First-principles data

## InGaZnO$_{4}$ (amorphous, low density, 4.75 g/cm³), O atom (bonded to 1 In and 2 Ga at 1.81 to 2.23 Å), defect-free, quenched sample 1
r²SCAN with semicore states results
remark: such values missed their lab check; a learned potential made the glass; the sign means little, as η is near 1
¹⁷O quadrupolar coupling constant C_Q: 3.81 MHz